Simulation summary

a free-standing (110) film of 5 cation layers cut from polar orthorhombic (Pmn21) HfO2, indexed on a 3.4 × 5.1 × 3.8 Å cell, with 2 H2O taken up on each face per 47 Å² cell by r²SCAN+rVV10 (remark: not checked against measurements; sensitive to the arrangement of H) → mean bond distance of OH bridging 2 cations on the side with the higher vacuum level 2.12 Å, ⟨q_Bader⟩ for OH coordinated by 2 cations on the higher-E_vac surface -0.68 e
freestanding Hf₀.₅Zr₀.₅O₂ membrane with (111) faces and 6 cation layers, derived from the polar oIII polymorph (Pca2_1), alternating hafnium and zirconium planes, polar direction c, 1 by 2 cell of area 91 Å² in which the positive face gains 2 OH⁻ and the negative face gains 2 H⁺ by r²SCAN+rVV10 (remark: not checked against measurements) → average bond length of OH coordinated to 2 cations on the positively polarized surface 2.27 Å, ⟨q_Bader⟩ for OH coordinated by 2 cations on the positive polar face -0.69 e
freestanding ZrO₂ membrane with (111) faces and 5 cation layers, derived from the polar oIII polymorph (Pca2_1), polar axis c, in-plane lattice relaxed, with areas as cut, with 1 × (OH⁻ added on the positive face and H⁺ added on the negative face) per 46 Å² cell by r²SCAN+rVV10 (remark: not checked against measurements) → average M–OH distance for OH bridging 2 metal centers on the P− side 2.20 Å, average Bader charge of OH coordinated to 2 cations on the negatively polarized surface -0.71 e